Rh2Si (space group Pnma), r2SCAN structure, axes b < a < c
functional: HSE06 + Boltzmann transport with a constant mean free path
remark: the same calculation in r2SCAN missed its lab check
ordinary Hall coefficient R_0 at 295 K in a weak field parallel to a (negative for electron-like carriers): 0.640 ×10⁻¹⁰ m³/C
low-field ordinary Hall constant at 295 K for a field applied along the b direction (positive if hole-like): -2.85 ×10⁻¹⁰ m³/C
ordinary Hall resistivity per unit field ρ_H/B at 295 K for weak B along c (negative for electron-like conduction): -4.01 ×10⁻¹⁰ m³/C
low-field ordinary Hall constant at 295 K, averaged over field directions (positive if hole-like): -2.07 ×10⁻¹⁰ m³/C